Formula & Symmetry & Case & experiment & Functional & Remark & Result \\
\hline
TiNbC2 & R-3m & (10-10) surface, 3.6 Å film & - & DFT-r2SCAN & - & density of states within about 0.2 eV of the Fermi level 0.355 states/eV per atom \\
LiPdPt6 & P4/mmm & neutral boron interstitial, 32-atom cell, from the pure elements & - & RPBE & doubtful: it includes the strain energy of another functional's geometry & formation energy -0.36 eV \\
VMoB4 & Pmmm & - & - & DFT (LDA) & - & density of states within about 0.4 eV of the Fermi level 0.451 states/eV per atom \\
Bi2OS2 & P4/nmm & sheet, 1 layer & - & DFT (LDA) & - & hole mass (harmonic mean over directions) 0.095 m_e \\
O2Zr & Pca21 & (100) face, 8.0 Å film & O2Zr (monoclinic, P21/c): mean surface energy = 3.4 J/m² (surface enthalpy, anhydrous surface, averaged over facets, calorimetry on nanoparticles) & PET-OMAD-S (machine-learned potential) & doubtful & surface energy 1.33 J/m2 \\
Mo2N3Zr & Cmc21 & (010) face, 7.5 Å film & - & DFT-PBEsol & - & density of states within about 0.2 eV of the Fermi level 0.578 states/eV per atom \\
orthorhombic Sb2Se3 & Pnma & sheet, 1 layer & bulk Sb2Se3 (Pnma): band gap = 1.2 eV (300 K) & r2SCAN+D3(BJ) & - & calculated band gap 1.04 eV \\
ordered PdGe0.5Si0.5 & Pmc21 & - & - & PET-OMat-S (machine-learned potential) & - & volume 15.9 Å³/atom \\
Mg2Sc & P63/mmc & magnesium-site silver, 1 in 16 & - & DFT-r2SCAN & - & lattice constant a 3.224 Å; lattice constant c 15.51 Å; mean distance from the doped site to its 12 nearest neighbours 3.170 Å; change in volume per atom -1.735 % \\
Si4GeC3 & Cm & - & - & DFT (LDA) & - & density of states within about 0.4 eV of the Fermi level 0.124 states/eV per atom \\
NbW2 & I4/mmm & - & - & DFT-PBEsol & - & density of states within about 0.2 eV of the Fermi level 0.407 states/eV per atom; mean Fermi velocity 7.873 10⁵ m/s \\
CGe3Si4 & P3m1 & - & - & PET-MAD-S 1.6 (machine-learned potential) & - & formation energy 0.28 eV/atom \\